First-principles data

We ran ωB97M-V/SMD//B3LYP-D4 on the aqueous oxidation of the Si-Si bond of SiH3-SiH3 (a cluster model of silicon) by H2O2 (stepwise oxidative pathway, 1 M etchant, 3 added explicit waters) (remark: this method missed its lab check) and found that its ΔE_el(separated reactants → reactant complex) is -14.3 kJ mol⁻¹, its electronic energy of the first transition state (Si–O bond formation with 2 hydrogen transfers) with respect to the isolated reactants is 61.0 kJ mol⁻¹, its ΔE_elec of the intermediate (adduct) vs. separated reactants is 59.8 kJ mol⁻¹, its electronic energy of the second transition state relative to the separated reactants (Si-O forms, Si-Si breaks, O-O breaks and H transfer) is 90.5 kJ/mol and its electronic energy of the exit-channel complex relative to the separated-reactant asymptote is -527.6 kJ mol⁻¹.

We ran hybrid DFT (HSE06) on a carbon-on-boron substitution (CB) in c-boron nitride (minimum-energy configuration at every charge state) (remark: not checked against measurements) and found that its relaxation volume of the defect with charge -1, electron chemical potential at the VBM is 3.4 Å³, its defect relaxation volume in charge state -1 at E_F = E_CBM is 2.9 Å³, its lower bound over defect orientations of the formation energy change per unit tensile biaxial strain in the (001) plane, charge -1, Fermi level at VBM is -165 meV/%, its maximum dE_f/dε over defect orientations for biaxial tensile strain in the (001) plane, q = -1, E_F at the VBM is -75 meV/%, its strain derivative of the defect formation energy for uniaxial stress along [110] (tensile strain positive), charge state -1, E_F at the VBM, minimum over defect orientations is -131 meV/% and its maximum strain derivative of the defect formation energy over orientations, uniaxial tension along [110], charge state -1, Fermi level at the VBM is 33 meV/%.